Calculated properties

Formula & System & Method & Remark & Thermodynamically stable charge state for all Fermi levels in the Al$_{0.25}$Ga$_{0.75}$N gap [e] \\
\hline
an Al dangling bond (backed by three N) with Zn in place of the Al near the interface of Si3N4 on the polar faces of Al0.25Ga0.75N & 0.7 Å into the Al0.25Ga0.75N from interface 1, the metal face, (0001), of Al0.25Ga0.75N against Si3N4 & HISS & one site in one model; shallow levels aren't counted & 0.00 \\